Simulation summary

At the transition-state theory on optB88-vdW//r2SCAN+rVV10 level, the reaction MoCl5 → MoCl4* + Cl* at a full inhibitor layer of 3-hexyne (bound by hexyne → C6H9* + ½ H2; 3.2 per nm²), less one molecule per cell, on clean Ru(0001) surface (1.57 nm² supercell, gas pressure 10 Pa) (remark: not checked against measurements; an unconfirmed saddle; its electronic state is in doubt; with estimated vibrations) shows a common logarithm of the rate coefficient for the reverse process (per second) at 400 °C of 0.0.
According to rev-vdW-DF2, the reaction C2H6* → 2 CH3* on N-terminated ε-TaN(10-11) has a transition-state C–C bond length for the bond being broken of 2.03 angstrom, an imaginary frequency of the transition state (magnitude, rigid slab) of 579 cm⁻¹, a Q_ads^TS (Bader, net) of -0.44 e and an E_ZPE(TS) − E_ZPE(IS) of -0.18 eV.
According to ωB97X-D3(BJ), gaseous GeH3(OMe)⁻ (doublet, anion of: methoxygermane) (remark: the ion is at best metastable) has a highest net Hirshfeld spin carried by any one H atom bonded only to the central Ge of 0.17 and a Hirshfeld spin density on the methoxy group of 0.21.
According to r2SCAN + SOC + Boltzmann transport with a constant mean free path, CsCl-type CaHg (Pm-3m, cubic) (r2SCAN lattice parameters and atomic positions) (remark: the same calculation in r2SCAN missed its lab check; the mean Hall coefficient's sign depends on the scattering that is assumed) has a single-band carrier concentration at 295 K from the absolute value of the mean R_H of 57.3 ×10²² cm⁻³ and a Hall mobility at 295 K divided by the mean free path in nm of 0.0895 cm² V⁻¹ s⁻¹.
At the scalar-relativistic PBE0 level, a neutral Be atom interacting with a neutral Si atom in vacuum (state: lowest found, energy reference: free atoms) (remark: not checked against measurements) shows an interaction energy at a separation of 2 Å of -1.585 eV.
At the optB88-vdW//PBE0-D3(BJ) level, the gas-phase reaction Al(CH3CH(CH2)CH3)2(CH3) → Al(CH3CH(CH2)CH3)(CH3)2 + CH3CHCH2 (remark: not checked against measurements) shows an enthalpy of reaction at 298 K of 71.6 kJ/mol.
At the RPBE//rev-vdW-DF2 level, ring-closed C(CHCH2)CCCHCH adsorbed on the silicon-terminated (111) face of NiSi2 (remark: the same calculation in rev-vdW-DF2 missed its lab check) shows an E_f (vs. CH4(g), H2(g)) of 10.30 eV.
According to r2SCAN+rVV10, CH3COOH on the clean Al(111) surface (coverage 0.91 × 10¹⁴ cm⁻², molecular state) (remark: this method missed its lab check) has a binding energy to the surface (negative if bound) of -0.93 eV.